triclinic C₃₁H₃₂BrN₃O₃ (P1); r2SCAN+rVV10; m*h,a 1.4 mₑ